Computed values

At the MACE-MPA-0 (machine-learned potential) level, ZrV2SiC4 [P3m1, trigonal] shows a formation energy of 0.0 eV/atom.
At the PET-MAD-S 1.6 (machine-learned potential) level, Au2AgSb [P4/mmm] shows a formation energy of 0.1 eV/atom.
According to SevenNet-0+D3(BJ) (machine-learned potential), CdInAsTe [R3m, rhombohedral] has a formation energy of -0.2 eV/atom.
According to r²SCAN, TiCuSiP [P4/nmm] has a formation energy of -0.6 eV/atom.
According to r²SCAN, NiAuSb4 [P4/mmm, tetragonal] has a formation energy of 0.1 eV/atom.
At the LDA level, Ti2Ta2N3 [I4/mmm, tetragonal] (remark: doubtful: it includes the strain energy of another functional's geometry) shows a formation energy of -1.7 eV/atom.
According to BEEF-vdW, Ti2FeIr2CuGa2 [P-4m2] has a formation energy of -0.5 eV/atom.
At the WC level, Ag6InGe [Fmmm, orthorhombic] (remark: doubtful: it includes the strain energy of another functional's geometry) shows a formation energy of 0.0 eV/atom.
At the SevenNet-l3i5 (machine-learned potential) level, CaAg6Sn2 [P4/mmm, tetragonal] (remark: doubtful: it relaxed to a cell whose proportions differ from the given one's by over 8%) shows a formation energy of -0.1 eV/atom.
At the PBEsol level, HfNbRuNi [P4mm, tetragonal] shows a formation energy of -0.4 eV/atom.
According to SCAN, SrTaNO2 [P4mm, tetragonal] has a formation energy of -2.7 eV/atom.
At the HSE06 level, NbV2Sb [Ama2, orthorhombic] shows a formation energy of -0.3 eV/atom.
According to PBEsol, SrMgCr2O8 [I-4m2] has a formation energy of -2.2 eV/atom.
At the LDA level, V2Fe2PtNi3 [I4mm, tetragonal] (remark: doubtful: it includes the strain energy of another functional's geometry) shows a formation energy of -0.2 eV/atom.
According to rVV10, Si2H7NS [Cc, monoclinic] has a formation energy of -0.2 eV/atom.
According to PBEsol, Pb2MnO3 [P-3m1, trigonal] has a formation energy of -1.0 eV/atom.
According to rVV10, Ge2H6Cl5SeTa [Cmc21, orthorhombic] has a formation energy of -0.6 eV/atom.
At the TM level, SnI3Br [Pmn21] (remark: doubtful: it includes the strain energy of another functional's geometry) shows a formation energy of -0.7 eV/atom.
At the LDA level, MgTaPdAu [P4mm] (remark: doubtful: it includes the strain energy of another functional's geometry) shows a formation energy of -0.4 eV/atom.
According to r²SCAN, Pb2ZnS3 [Immm, orthorhombic] has a formation energy of -0.6 eV/atom.
According to MACE-MPA-0 (machine-learned potential), Zr3NbAl2C2 [P-3m1, trigonal] (P-3m1 order with 17% unlike pairs) has a formation energy of -0.7 eV/atom.
At the AM05 level, Sc2PSbO8 [Cmmm, orthorhombic] (remark: doubtful: it includes the strain energy of another functional's geometry) shows a formation energy of -2.4 eV/atom.
At the PBEsol level, ZrGe (zirconium monogermanide) [P63/mmc, hexagonal] shows a formation energy of -0.6 eV/atom.
At the PBEsol level, DyNb2Al4 [I4/mmm, tetragonal] shows a formation energy of -0.4 eV/atom.